Simulation summary

a search for surface states (r2SCAN, from the crystal's gap and with no slab) run on InBiS₂ (P2₁/m) (remark: with no slab calculated) finished: computed semilocal surface band gap = 0.00 eV